First-principles data

When Y3GaC3 (Pmma) is calculated with r2SCAN+rVV10, the surface energy γ of the lowest-energy face in its most stable termination is 1.22 J/m2 and the work function ϕ of the energetically favoured termination of the easiest-to-form crystal face is 3.40 eV.

We ran r²SCAN on Ti6C2O (P42/mnm) and found that its surface energy γ of the lowest-energy face in its most stable termination is 2.18 J/m2 and its work function ϕ of the energetically favoured termination of the easiest-to-form crystal face is 3.83 eV.

When Fe2Co5Ni5 (C2/m) is calculated with r²SCAN, the surface energy γ of the lowest-energy face in its most stable termination is 2.25 J/m2 and the work function ϕ of the energetically favoured termination of the easiest-to-form crystal face is 4.92 eV.

When UNi4Zn (F-43m) is calculated with r2SCAN+rVV10, the surface energy γ of the lowest-energy face in its most stable termination is 1.83 J/m2.

We ran r²SCAN on eta-Zr4Pd2O and found that its surface energy γ of the lowest-energy face in its most stable termination is 1.73 J/m2.

When La2Ni2In (Pbam) is calculated with r2SCAN+rVV10, the surface energy γ of the lowest-energy face in its most stable termination is 0.81 J/m2 and the work function ϕ of the energetically favoured termination of the easiest-to-form crystal face is 2.77 eV.

When Sc8CN3 (R-3m) is calculated with r²SCAN, the surface energy γ of the lowest-energy face in its most stable termination is 1.44 J/m2 and the work function ϕ of the energetically favoured termination of the easiest-to-form crystal face is 4.41 eV.

We ran r²SCAN on LaMgCu2 (P63/mmc) and found that its surface energy γ of the lowest-energy face in its most stable termination is 0.65 J/m2 and its work function ϕ of the energetically favoured termination of the easiest-to-form crystal face is 2.42 eV.